DFT results

According to r2SCAN meta-GGA, the PtMg₄Si₂ (11-20) surface [R-3m] (6.6-Å-thick slab) has a surface energy of 0.99 J m-2. At the MACE-MPA-0 (machine-learned potential) level, In₂Rh₃Hf [Cmmm] (remark: doubtful: it relaxed to a cell whose proportions differ from the given one's by over 8%) shows a Debye characteristic temperature from elastic data of 224.6 K. At the DFT (PBEsol) level, V(Mn)× in a sheet of MnSbTe (36-atom supercell) (remark: doubtful) shows an electron work function of 4.38 eV. At the DFT (PBEsol) level, V(Pd)× in PdRh₃Y₄ [P4/mmm] (32-atom supercell) shows an average DOS within approximately ±0.4 eV of the Fermi level of 0.524 states/eV per atom.